Computed values

transition-state theory on RPBE//r²SCAN+rVV10 predicts that the reaction O-W(NtBu)2(NMe2)* + H2O → O-W(NtBu)2(OH)* + HNMe2 (co-reactant's ligand exchange; following O-H* + W(NtBu)2(NMe2)2 → O-W(NtBu)2(NMe2)* + HNMe2; the grafted W is bonded to one O of the surface) on hydroxylated (101) surface of α-cristobalite SiO2, 4.9 OH nm⁻², all single silanols (surface cell area 1.63 nm²) (remark: r2SCAN+rVV10 missed its lab check on barriers; the products lie above the transition state) has a log10(rate/s⁻¹) per free site from the gas at 1 Torr, 100 °C of -6.8, a log10(rate/s⁻¹) per free site from the gas at 1 Torr, 200 °C of -5.1, a log10(rate/s⁻¹) per free site from the gas at 1 Torr, 300 °C of -4.1, a log10(rate/s⁻¹) per free site from the gas at 1 Torr, 400 °C of -3.3, a log10 of the surface reaction rate constant in s⁻¹, starting from the adsorbed state, at 100 °C of 1.0 and a log10 of the surface reaction rate constant in s⁻¹, starting from the adsorbed state, at 200 °C of 3.3.
transition-state theory on HSE06-D3(BJ)//r²SCAN+rVV10 with a ωB97M-V cluster correction predicts that the etch step (*Si)2(*SiF)Si• + CH3Cl(g) → (*Si)2(*SiF)SiCl + CH3(g) (the dangling bond taking Cl from CH3Cl) on Si(100)-(2×1), with one F on each dimer atom (1.18 nm² cell) (remark: r2SCAN+rVV10 missed its lab check on barriers; semilocal DFT tends to lower or remove radicals' barriers) has a log10(r/s⁻¹) for barrier crossing per vacant site from the gas at 1 Torr and 25 °C of -0.8, a log10(r/s⁻¹) for barrier crossing per vacant site from the gas at 1 Torr and 250 °C of 1.1, a log10(r/s⁻¹) for barrier crossing per vacant site from the gas at 1 Torr and 600 °C of 2.3, a log10 k (k in s⁻¹, reaction from the adsorbed state, 25 °C) of 3.8, a log10 k (k in s⁻¹, reaction from the adsorbed state, 250 °C) of 7.7 and a log10 k (k in s⁻¹, reaction from the adsorbed state, 600 °C) of 9.9.
transition-state theory on HSE06-D3(BJ)//r²SCAN+rVV10 predicts that the reaction GeH4(g) → GeH3* + H* (dissociative adsorption) at the two atoms of one dimer (bare Si and bare Si) on clean Si(001)-2×1 having a lone germanium atom in the subsurface position just under the site (surface cell area 2.36 nm²) (remark: r2SCAN+rVV10 missed its lab check on barriers) has a log10(rate/s⁻¹) per free site from the gas at 1 Torr, 400 °C of 4.0, a log10(rate/s⁻¹) per free site from the gas at 1 Torr, 600 °C of 3.8, a log10(rate/s⁻¹) per free site from the gas at 1 Torr, 800 °C of 3.7, a log10(rate/s⁻¹) per free site from the gas at 1 Torr, 1000 °C of 3.7, a log10 of the surface reaction rate constant in s⁻¹, starting from the adsorbed state, at 400 °C of 9.8 and a log10 of the surface reaction rate constant in s⁻¹, starting from the adsorbed state, at 600 °C of 10.3.